Simulation summary

## an isolated pair of neutral Be and Ca atoms, lowest electronic state found, relative to the separate atoms
scalar-relativistic ωB97M-V results
remark: not checked against measurements
interaction energy (2.2 Å apart): 1.653 eV
interaction energy (2.4 Å apart): 1.100 eV
interaction energy (2.6 Å apart): 0.560 eV
interaction energy (2.8 Å apart): 0.252 eV

## an isolated pair of neutral Lu and Tl atoms, lowest electronic state found, relative to the separate atoms
scalar-relativistic r2SCAN results
remark: not checked against measurements
interaction energy (0.45 Å apart): 7623.3 eV
interaction energy (0.5 Å apart): 5358.0 eV
interaction energy (0.6 Å apart): 2725.3 eV
interaction energy (0.7 Å apart): 1501.2 eV
interaction energy (0.8 Å apart): 865.1 eV
interaction energy (0.9 Å apart): 516.2 eV

## pair of neutral O and W atoms in vacuum, lowest electronic state found, relative to the separated-atom limit
scalar-relativistic LDA results
remark: not checked against measurements
interaction energy (0.5 Å apart): 860.1 eV
interaction energy (0.6 Å apart): 466.2 eV
interaction energy (0.7 Å apart): 256.1 eV

## pair of neutral Co and Ta atoms in vacuum, lowest electronic state found, relative to the separated-atom limit
scalar-relativistic CCSD(T) results
remark: not checked against measurements
interaction energy (0.3 Å apart): 10745.2 eV
interaction energy (0.35 Å apart): 7104.4 eV
interaction energy (0.4 Å apart): 4786.1 eV
interaction energy (0.8 Å apart): 378.5 eV
interaction energy (0.9 Å apart): 214.6 eV